[r2SCAN+rVV10] hydroxylated monoclinic HfO2(-111), with 2.3 terminal OH and 2.3 bridging OH per nm², band of the antisymmetric Hf-O stretch of O bonded to three Hf (mixed with the antisymmetric Hf-O stretch of O bonded to two Hf; one mode per cell) at the reacting site after the step O-H* + O-HfCl3* → (O)2HfCl2* + HCl (earlier: HfCl4 binds at O-H and loses Cl as HCl), 1.3 nm² cell (remark: not checked against measurements; the product may have lower forms; less sure, as it couples to atoms that were held): IR intensity per cell with the field normal to the surface = 12 km/mol
[DFT-PBEsol] amorphous SiO₂ surface model (OH coverage = 4.1 nm⁻²), band of the antisymmetric N-C stretch of CH3 bonded to N (mixed with the rock of CH3 bonded to N; one mode per cell) at the reacting site before the step O-H* + O-Hf(C5H5)(NMe2)2* → (O)2Hf(C5H5)(NMe2)* + HNMe2 (earlier: HfCp(NMe2)3 binds at O-H and loses NMe2 as HNMe2), 1.5 nm² cell (remark: not checked against measurements; one small patch, and a learned potential made the glass): IR intensity per cell with the field normal to the surface = 3.5 km/mol
[DFT-PBEsol] (0001) surface of β-Si₃N₄ bearing 6.0 NH₂ and 6.0 NH per square nanometer, band of the antisymmetric N-H stretch of NH2 bonded to Si (2 modes per cell) at the reacting site after the step N-H* + Hf(NEtMe)4 → N-Hf(NEtMe)3* + HNEtMe, 1.5 nm² cell (remark: not checked against measurements; the product may have lower forms): IR intensity per cell with the field normal to the surface = 1.1 km/mol
[DFT-PBEsol] H–Si(111) (one Si–H bond per surface Si), band of the rock of CH2 bonded to C and N (mixed with the rock of CH3 bonded to C; 3 modes per cell) at the reacting site after the step Si-H* + Hf(NEtMe)4 → Si-Hf(NEtMe)3* + HNEtMe, 1.2 nm² cell (remark: not checked against measurements; the product may have lower forms): IR intensity per cell with the field normal to the surface = 0.1 km/mol
[r2SCAN+rVV10] bare AlN(10-10), band of the umbrella of CH3 bonded to N (mixed with the antisymmetric deformation of CH3 bonded to N; the lower in wavenumber of 2 such; one mode per cell) at the reacting site after the step SiMe3(NMe2) → SiMe3* + NMe2*, 0.9 nm² cell (remark: not checked against measurements; the product may have lower forms): IR intensity per cell with the field normal to the surface = 0.3 km/mol
[rev-vdW-DF2] hydroxylated α-Al₂O₃(0001) with a bridging OH density of 15.3 nm⁻², band of the O-H stretch of OH bonded to two Al (the higher in wavenumber of 2 such; 2 modes per cell) at the reacting site before the step O-H* + O-HfCl3* → (O)2HfCl2* + HCl (earlier: HfCl4 binds at O-H and loses Cl as HCl), 1.4 nm² cell (remark: not checked against measurements): IR intensity per cell with the field normal to the surface = 25 km/mol
[DFT-PBEsol] H-passivated Ge(100)-2×1 surface made up of H–Ge–Ge–H dimers, band of the N-C stretch of CH2 bonded to C and N (mixed with the N-C stretch of CH3 bonded to N; skeletal bend at Hf bonded to Ge and three N; one mode per cell) at the reacting site after the step Ge-H* + Hf(NEtMe)4 → Ge-Hf(NEtMe)3* + HNEtMe, 1.3 nm² cell (remark: not checked against measurements; the product may have lower forms): IR intensity per cell with the field normal to the surface = 5.5 km/mol